rutile SnO₂ [No. 136], Y substitutional on Sn, Δμ_Y = 0 eV, Δμ_Sn = 0 eV, relative to the elemental phases | r2SCAN with HSE06 band edges + a polaron self-interaction correction (remark: not checked against measurements) | formation energy with Fermi level at valence band top (charge 0): -2.16 eV
SiH₄ adsorbate on the (0001) surface of α-quartz SiO₂ with a geminal silanol coverage of 9.7 per nm², associative (non-dissociative) adsorption at 0.70 nm⁻² | r2SCAN+rVV10 (remark: this method missed its lab check) | adsorption energy (negative if bound): -0.21 eV
free-standing (011) slab of polar orthorhombic (Pca21) Hf₀.₅Zr₀.₅O₂ with 8 cation layers, polarization along the c axis, alternating Hf/Zr layers, coverage of 3 HF per 37 Å² on each surface | r2SCAN+rVV10 (remark: not checked against measurements; includes the effect of the field from its faces' net charge) | excess stress per face along the cell's 5.25 Å edge (positive if tensile): -1.22 N/m | excess stress per face perpendicular to the cell's 5.25 Å edge (positive if tensile): -2.67 N/m | magnitude of the shear excess stress per face along the cell's 5.25 Å edge: 0.51 N/m
the gas-phase dissociation InMePh → InPh + CH3 | r2SCAN-D4//ωB97X-D3(BJ) (remark: not checked against measurements) | bond dissociation energy at 0 K: 1.05 eV
Si(100)-(2×1), with one Cl on each dimer atom, etch step Cl2(g) → Cl (held as an anion, near the surface but with no covalent bond to it) + Cl (on the site's own Si and its neighbour Si), with the surface's Si-Si (the named bond) parted (the first reaction of Cl2 near the Si-Si dimer bond of (*Ge)2(*SiCl)SiCl; Ge in place of two of the site's Si neighbours), 1.18 nm² cell | transition-state theory on rev-vdW-DF2//r2SCAN+rVV10 (remark: r2SCAN+rVV10 missed its lab check on barriers; another bond may react more easily) | log10 of the rate of crossing the barrier in s⁻¹ (from the gas at 1 Torr, per free site, 25 °C): -4.8 | log10 of the rate of crossing the barrier in s⁻¹ (from the gas at 1 Torr, per free site, 250 °C): -1.7 | log10 of the rate of crossing the barrier in s⁻¹ (from the gas at 1 Torr, per free site, 600 °C): 0.1 | log10 of the rate constant of crossing the barrier in s⁻¹ (from the adsorbed state, 25 °C): 2.4 | log10 of the rate constant of crossing the barrier in s⁻¹ (from the adsorbed state, 250 °C): 6.3
gaseous bis(1-dimethylamino-2-methyl-2-propoxo)germanium (Ge(dmamp)2), C atom (bonded to 2 H, N and C; C-N 1.46 Å, C-C 1.54 Å), isolated gas-phase molecule | r2SCAN ΔSCF on r2SCAN+rVV10 geometries | core-level C 1s binding energy (from the vacuum level, calibrated to one measured line): 290.68 eV | core-level C 1s binding-energy shift (relative to C bonded to 4 H in gaseous CH4): -0.16 eV | initial-state part of the C 1s shift (relative to C bonded to 4 H in gaseous CH4): 1.11 eV | final-state (screening) part of the C 1s shift (relative to C bonded to 4 H in gaseous CH4): -1.27 eV
freestanding (1̄11)-oriented monoclinic HfO₂ (P21/c) thin film with a thickness of 5 cation layers, 4 HF(ads) per side per cell, cell area 44 Å² | r2SCAN+rVV10 (remark: not checked against measurements) | mean bond length of F bound to 1 cation (at the surface): 2.02 Å | mean Bader charge of F bound to 1 cation (at the surface): -0.75 e | mean bond length of F bound to 2 cations (at the surface): 2.19 Å | mean Bader charge of F bound to 2 cations (at the surface): -0.77 e | mean bond length of F bound to 3 cations (at the surface): 2.22 Å | mean Bader charge of F bound to 3 cations (at the surface): -0.78 e
Σ9 (114)[1-10] symmetric tilt grain boundary in rock-salt MgO | r²SCAN | radius of the largest interstitial hole, to the nearest nucleus: 2.54 Å